Calculated properties

Compound; Symmetry; Functional; Result; experiment
wurtzite cadmium(II) sulfide; -; PBEsol; calculated lowest direct bandgap 1.093 eV; band gap = 2.4 eV (greenockite)
copper scandium oxide; No. 160; PBEsol; calculated bandgap energy 0.0 eV; CuScO2 (phase not stated): optical gap = 3.3 eV